Simulation summary

Calculations on oP10-FeB4(001) surface (slab thickness = 6.0 Å) with r²SCAN yield a density of states within about 0.2 eV of the Fermi level of 0.190 states/eV per atom, a spin polarisation near the Fermi level of -17.46 % and a largest spin moment on one atom of 1.109 μB.

Calculations on Ba2SrPd4Sn3 (space group No. 115) with vdW-DF2 yield a density of states within about 0.4 eV of the Fermi level of 0.618 states/eV per atom.

Calculations on the (110) surface of AmP (space group Fm-3m) (11.9 Å film) with PBEsol+D4 yield a net moment of 3.00 μB/atom.

With r²SCAN, we obtain for SrNiGa3 (space group No. 107) a lattice constant a of 4.292 Å and a lattice constant c of 10.37 Å.

With HSE06, we obtain for a neutral Pd antisite on the Ni site (Pd_Ni) in PdNiGe (space group No. 129) (24 atoms/cell) a density of states within about 0.4 eV of the Fermi level of 0.139 states/eV per atom.

With r²SCAN, we obtain for Fe substituting for Ag in Ti2Ag (space group I4/mmm) (1 in 9) a substitution energy of 0.54 eV.

With PBEsol, we obtain for a neutral Pd vacancy (site 1 of 5) in TiPd14Sn (space group P4/mmm) (32-atom cell) a density of states within about 0.4 eV of the Fermi level of 1.028 states/eV per atom.

With r²SCAN, we obtain for HfFe4Al8 (space group No. 139) a density of states within about 0.4 eV of the Fermi level of 0.438 states/eV per atom, a spin polarisation near the Fermi level of -23.22 % and a largest spin moment on one atom of 1.883 μB.

Calculations on a Si-on-P substitution (Si_P) (site 5 of 5) in Ga5Al3P5As3 (space group No. 6) (substituted fraction x = 1/10) with HSE06 yield a calculated widest gap near the Fermi level of 0.702 eV and a calculated gap between filled and empty levels of 0.000 eV.

Calculations on a neutral Se-on-S antisite (site 5 of 5) in Hf2Ta2S5Se3 (space group P3m1) (36-atom cell, from the pure elements) with GAM (remark: doubtful: it includes the strain energy of another functional's geometry) yield a defect formation energy of 0.37 eV.

With MS0, we obtain for the (100) surface of ZrCoGe (space group P4/nmm) (5.7 Å film) (remark: doubtful: it includes the strain energy of another functional's geometry) a surface energy of 2.30 J/m2.

With r2SCAN-L, we obtain for MoPd3Rh5 (space group No. 44) a density of states within about 0.4 eV of the Fermi level of 1.031 states/eV per atom.

Calculations on Ti3V2C5(010) surface (space group No. 12) (slab thickness = 8.4 Å) with HSE06 yield a calculated band gap of 0.00 eV.

Calculations on a (001)-oriented film of HfNb6Mo2 (~9 Å thick, indexed on the ordered crystal's axes, outermost Nb replaced by V) with PBEsol yield a mean distance to the nearest neighbour of 2.611 Å, a height between the outermost atoms of 7.441 Å and a distance from a replaced site to the nearest atom of the rest of the film of 2.419 Å.

With BEEF-vdW, we obtain for Ti5O9 (space group P-1) a density of states within about 0.4 eV of the Fermi level of 0.542 states/eV per atom, a spin polarisation near the Fermi level of 38.81 % and a largest spin moment on one atom of 0.520 μB.

With r²SCAN, we obtain for ordered Cd0.75Hg0.25S(110) surface (space group No. 31) (slab thickness = 10.8 Å) an electron affinity of 4.34 eV.

Calculations on the (100) surface of BaMnP (space group P4/nmm) (9.4 Å film) with PBEsol yield a density of states within about 0.2 eV of the Fermi level of 0.757 states/eV per atom, a spin polarisation near the Fermi level of -17.49 % and a largest spin moment on one atom of 2.190 μB.

Calculations on Zr substituting for Co in Co (space group Fm-3m) (1 in 27) with AM05 (remark: doubtful) yield a net spin moment of the cell of 39.05 μB.

With PBEsol, we obtain for CsCl-type IrAl a density of states within about 0.4 eV of the Fermi level of 0.375 states/eV per atom.

Calculations on VMo6(10-11) surface (space group No. 166) (slab thickness = 7.5 Å) with HSE06 yield a calculated band gap of 0.00 eV.

With PBEsol, we obtain for a (10-10)-oriented film of Nb6CN2 (~9 Å thick, indexed on the ordered crystal's axes, outermost Nb replaced by Ta) a work function of 3.85 eV.

With PBEsol, we obtain for a Si-on-C substitution (Si_C) in Ti3AuC (space group No. 221) (substituted fraction x = 1/8) a density of states within about 0.4 eV of the Fermi level of 0.807 states/eV per atom.

Calculations on Mo3Co3Al2 (space group No. 155) with r2SCAN+SOC yield a density of states within about 0.4 eV of the Fermi level of 0.851 states/eV per atom.

With r²SCAN, we obtain for Ir2Cu3Al3(11-20) surface (space group No. 156) (slab thickness = 4.2 Å) a mean distance to the nearest neighbour of 2.448 Å, a distance between the film's outermost nuclei of 2.420 Å and a shortest distance between two atoms of 2.401 Å.

With PET-OMat-S (machine-learned potential), we obtain for Ag2SnTiS4 (space group No. 31) a shear modulus (Hill average) of 8.36 GPa, a Young's modulus (Hill average) of 23.39 GPa, a Poisson's ratio (Hill average) of 0.399, a longitudinal speed of sound in a polycrystal of 3.405 km/s, a transverse speed of sound in a polycrystal of 1.398 km/s and an elastic Debye temperature of 161.6 K.

With HSE06+D3, we obtain for a freestanding sheet of La2GeI2 (space group No. 166) (number of layers: 2) a mean distance to the nearest neighbour of 3.165 Å, a height between the outermost atoms of 18.44 Å and a mean spacing of the layers of 11.00 Å.

With r²SCAN, we obtain for Ta4Rh(110) surface (space group No. 87) (slab thickness = 10.1 Å) a work function of 4.03 eV.

Calculations on Sc2SiSe(010) surface (space group No. 63) (slab thickness = 10.4 Å) with MS0 (remark: doubtful: it includes the strain energy of another functional's geometry) yield a surface energy of 0.24 J/m2.

With MACE-MPA-0 (machine-learned potential), we obtain for ordered Sn0.25Ge1.75Te (space group No. 8) (remark: doubtful: it includes the strain energy of another functional's geometry) an energy of mixing from Sn2Te and Ge2Te in the Cmcm structure of 21.59 meV/atom.

With PBEsol, we obtain for Hg2Zn3S4Se(100) surface (space group No. 119) (slab thickness = 3.9 Å) a surface energy of 0.30 J/m2.

Calculations on CaSn2O3 (space group Pnma) with SevenNet-0+D3(BJ) (machine-learned potential) (remark: without LO-TO splitting) yield a top optical phonon of 502 cm-1.

With BLYP, we obtain for In(11-20) surface (space group No. 176) (slab thickness = 8.8 Å) a calculated band gap of 0.00 eV. In experiments on bulk In (phase not stated), the band gap is 0 eV (a metal, no gap).